{"compound": "Tl2Tm2PaS6", "space_group": "C2/m", "method": "r2SCAN+rVV10 shifted to the HSE06 gap", "remark": "4f levels left out", "calculated blueshift of the absorption onset from the bandgap [eV]": 0.05, "E_onset (direct absorption, α = 10/μm) [eV]": 4.56, "direct optical absorption coefficient α at λ = 589 nm [per μm]": 3.0, "ideal PCE at 0.5 μm absorber thickness (direct transitions only) [%]": 17.8}
{"compound": "Pd3Ag3LiO8", "space_group": "C2/m, No. 12", "method": "r2SCAN shifted to the HSE06 gap", "calculated blueshift of the absorption onset from the bandgap [eV]": 0.21, "E_onset (direct absorption, α = 10/μm) [eV]": 2.52, "direct optical absorption coefficient α at λ = 589 nm [per μm]": 5.3, "ideal PCE at 0.5 μm absorber thickness (direct transitions only) [%]": 26.0}